Calculated properties

According to GGA-PBEsol, LaBi2FeO6 (#146) has a volume per atom of 14.7 Å³ per atom.